* fluorite CdF2 (space group Fm-3m), -3% uniaxial strain along [110]: PBEsol+SOC effective mass of electrons 0.37 m_e [experiment: unstrained CdF2 (Fm-3m): electron mass = 0.4 m_e]
* Sc2In2Al3N7 (space group R3m), +3% biaxial strain in the (0001) plane: DFT (PBEsol) effective mass of electrons 0.54 m_e
* V2MgO6 (space group C2/m), under uniaxial strain of +1.6% in the [100] direction, other dimensions fixed: DFT (PBEsol) (remark: doubtful) effective mass of electrons 2.76 m_e
* Zn5S4Se (space group R3m): DFT (PBEsol) effective mass of electrons 0.16 m_e